Calculated properties

GW (G₀W₀@PBE) run on zinc-blende AlAs (space group F-43m), +1% uniaxial strain along [111] finished: calculated minimum direct energy gap = 2.893 eV; vs lab value: unstrained AlAs (zincblende, F-43m): smallest direct gap 3.03 eV (300 K, excitonic gap, high impurity content, photoluminescence)